Computed values

formula  symmetry  case  method  result
WMo<sub>2</sub>Si<sub>6</sub>  C222  +1.5% biaxial strain parallel to (010)  GGA-PBEsol  longest W–X distance (X = first-shell neighbor) 2.663 angstrom; strain along the (010) plane normal -0.674 %
W<sub>3</sub>MoC<sub>4</sub>  Amm2  uniaxial [100] strain of +2.25%  GGA-PBE  longest W–X distance (X = first-shell neighbor) 2.220 angstrom; average lateral strain -0.468 %